{"formula": "an O vacancy near the interface of amorphous SiO2 on amorphous InGaZnO4", "case": "1.3 Å into the amorphous InGaZnO4 from interface 1, total charge +2, reaction: H in the O vacancy + H on a nearby anion → the vacancy + H2", "xc": "r²SCAN", "remark": "one path at one site in one model; not checked against measurements", "energy barrier from the initial state to the transition state [eV]": 0.43, "backward barrier [eV]": 0.07, "energy of the final state relative to the initial state [eV]": 0.36}
{"formula": "•Si≡O3 defect near the SiO2/Si(110) interface", "case": "4.3 Å into the amorphous SiO2 from interface 2, total charge 0, reaction: Si• + HF → Si-F + H", "xc": "r²SCAN+rVV10", "remark": "one path at one site in one model; the released atom ends up bonded, not free; may include a change elsewhere in the stack; the reactants have a lower arrangement; not checked against measurements", "energy barrier from the initial state to the transition state [eV]": 0.25}
{"formula": "silicon dangling bond back-bonded to three oxygen atoms near the interface of SiO2 with Si0.75Ge0.25(001) coherently strained to Si", "case": "3.6 Å into the amorphous SiO2 from interface 2, total charge 0, reaction: Si-F + H2O → Si-OH + HF", "xc": "r²SCAN+rVV10", "remark": "one path at one site in one model; not checked against measurements", "energy barrier from the initial state to the transition state [eV]": 1.26}
{"formula": "a Si dangling bond (backed by three C) near the interface of nitrided SiO2 on the polar faces of 4H-SiC", "case": "0.7 Å into the 4H-SiC from interface 1, the Si face, (0001), of 4H-SiC against nitrided SiO2, total charge 0, reaction: Si-H → bare Si + H on a nearby anion", "xc": "HISS", "remark": "one path at one site in one model; the same calculation in HSE06 missed its lab check", "energy barrier from the initial state to the transition state [eV]": 3.93, "backward barrier [eV]": 0.21, "energy of the final state relative to the initial state [eV]": 3.72}
{"formula": "Ga dangling bond (back-bonds to two As and one O) near Al2O3 on In0.5Ga0.5As(001) with a cation-terminated surface", "case": "0.5 Å into the In0.5Ga0.5As from interface 1, the upper cation-terminated (001) face of In0.5Ga0.5As against Al2O3, total charge 0, reaction: Ga• + H2O → Ga-OH + H", "xc": "r²SCAN+rVV10", "remark": "one path at one site in one model; the released atom ends up bonded, not free; the reactants have a lower arrangement; not checked against measurements", "energy barrier from the initial state to the transition state [eV]": 0.94}
{"formula": "Si dangling bond (backed by one Ge, one O and one Si) near the interface of HfO2/SiO2 on Si0.75Ge0.25(001) strained to Si", "case": "0.6 Å into the Si0.75Ge0.25 from interface 1, the upper (001) face of Si0.75Ge0.25 against SiO2, total charge 0, reaction: Si-H → H in one of that atom's back bonds", "xc": "RPBE", "remark": "one path at one site in one model; the same calculation in HSE06 missed its lab check", "energy barrier from the initial state to the transition state [eV]": 2.00}
{"formula": "•Si≡Si3 defect near the HfSiO4/Si(001) interface", "case": "0.6 Å into the Si from interface 1, the upper (001) face of Si against HfSiO4, total charge 0, reaction: Si-H → bare Si + H in a nearby bond", "xc": "r²SCAN", "remark": "one path at one site in one model; the same calculation in HSE06 missed its lab check", "energy barrier from the initial state to the transition state [eV]": 2.43, "backward barrier [eV]": 0.94, "energy of the final state relative to the initial state [eV]": 1.48}
{"formula": "vacant O site near the boundary between non-crystalline HfO2 and non-crystalline InGa3Zn2O8", "case": "2.0 Å into the amorphous HfO2 from interface 1, total charge +1, reaction: H in the O vacancy → the vacancy + H on a nearby anion", "xc": "HISS", "remark": "one path at one site in one model; may include a change elsewhere in the stack; not checked against measurements", "energy barrier from the initial state to the transition state [eV]": 1.72}